First-principles data

HSE06 run on Rb₂TiCl₄Br₂ (I4/mmm), (100) surface, 14.3 Å thin film finished: electron affinity = 4.38 eV
PBEsol run on Mg5YPt (Cmcm) finished: density of states within about 0.4 eV of the Fermi level = 0.484 states/eV per atom
HSE06 run on ordered Sr₀.₅Ca₀.₅MgZnGe₂ (C222) finished: density of states within about 0.4 eV of the Fermi level = 0.237 states/eV per atom
HSE03+SOC run on Zr₃Ti₂NbSn₂Pb (Amm2) finished: density of states within about 0.4 eV of the Fermi level = 0.502 states/eV per atom
HSE06 run on AgCoF4 (Cmmm), Zn substituting for Co, 1 in 4 (remark: not the ground state; doubtful) finished: calculated widest gap near the Fermi level = 1.071 eV
r2SCAN run on Y3Zn2Al7 (C2/m), Zr substituting for Y (16-fold site), 1 in 9 finished: density of states within about 0.4 eV of the Fermi level = 0.358 states/eV per atom
r2SCAN run on La₁₂AsPS₁₀ (C2/m) finished: volume = 26.0 Å³/atom
r2SCAN+SOC run on Hf₄InC₂Sb (P6̄m2) finished: density of states within about 0.2 eV of the Fermi level = 0.334 states/eV per atom
r2SCAN run on Sn5Ge7 (P2), neutral Ge vacancy (site 1 of 4), 24-atom cell finished: density of states within about 0.4 eV of the Fermi level = 0.249 states/eV per atom
r2SCAN run on SrCa₄Ag₂ (P2₁/m), neutral Ca-site vacancy (V_Ca) (3-fold site), supercell size: 28 atoms (remark: doubtful: the result may have an error that comes from the set-up or the analysis) finished: mean outward shift of the defect site's first shell of neighbours = 0.152 Å
PET-OMAD-S (machine-learned potential) run on MgTiCu4In2 (P4/mmm), V substituting for Ti, 1 in 4 finished: substitution energy = 1.27 eV
r2SCAN run on Hf₂PdSi₂ (C2/m) finished: lattice constant a = 10.19 Å, lattice constant b = 3.912 Å, lattice constant c = 9.431 Å
PBEsol run on B20 PtAl (P2₁3), substitutional Mn impurity at the Pt site (Mn_Pt), site fraction 1/16 finished: density of states within about 0.4 eV of the Fermi level = 0.240 states/eV per atom, spin polarisation near the Fermi level = -39.88 %, net spin moment of the cell = 3.675 μB, largest spin moment on one atom = 3.226 μB
r2SCAN+SOC run on Au4Si (C2221), Ge substituting for Si, 1 in 6 finished: density of states within about 0.4 eV of the Fermi level = 0.150 states/eV per atom
r2SCAN run on GeSi₄C₂ (Cm), substitutional As impurity at the Si site (As_Si) (site 5 of 8), site fraction 1/24 finished: substitution energy = 0.10 eV
PET-OMat-S (machine-learned potential) run on SnGeTe2 (C2), neutral Sn vacancy (site 1 of 3), 36-atom cell, from the pure elements finished: formation energy = 0.57 eV
HSE06+D3(BJ) run on SbTeCl (P3m1), neutral Cl vacancy, 27-atom cell finished: calculated widest gap near the Fermi level = 0.458 eV, calculated gap between filled and empty levels = 0.000 eV
r2SCAN run on Ti2Mo3Si3 (C2/c), Hf substituting for Ti, 1 in 8 finished: substitution energy = 0.30 eV
PBEsol run on Y₂IrGe, thin (010)-oriented layer, film thickness ~8 Å, plane indexed on the ordered lattice, Co replacing the outermost Ir atoms finished: work function = 3.49 eV
r2SCAN run on Ca₂MgPAs (Cmc2₁), neutral As antisite on the P site (As_P), supercell size: 30 atoms finished: mean outward shift of the defect site's first shell of neighbours = 0.038 Å, largest shift of a host atom = 0.047 Å
r2SCAN run on Pd₅AuAl₆ (P2/m), substitutional Ag impurity at the Pd site (Ag_Pd) (site 2 of 3), site fraction 1/20 finished: lattice constant a = 4.350 Å, lattice constant b = 6.141 Å, lattice constant c = 6.873 Å, mean distance from the doped site to its 8 nearest neighbours = 2.703 Å, change in volume per atom = 0.468 %
PBEsol run on Pt₉ZnIn₂ (P4/mmm), substitutional Ga impurity at the In site (Ga_In), site fraction 1/4 finished: substitution energy = -0.22 eV
HSE06 run on NiPdCu₄Si₂ (Cmmm) finished: density of states within about 0.4 eV of the Fermi level = 0.240 states/eV per atom
HSE06 run on ordered ZnS₀.₂₅Se₀.₇₅ (P4̄3m), neutral Zn self-interstitial (Znᵢ), supercell size: 32 atoms finished: calculated widest gap near the Fermi level = 1.617 eV, calculated gap between filled and empty levels = 0.294 eV